| crystal | symmetry | system | method | remark | e²qQ/h of ⁴⁷Ti [MHz] | net unpaired spin inside the atomic Voronoi polyhedron [electrons] |
|---|---|---|---|---|---|---|
| anatase TiO2 | I41/amd | Al on Ti's site, charge 0, spin 1/2, about Cs symmetry, nucleus: Ti with 6 O at 1.88 to 2.28 Å, 2.28 Å from the atom with the most spin | r2SCAN on HSE06 geometries | a lower, rearranged state exists | 28.1 | -0.011 |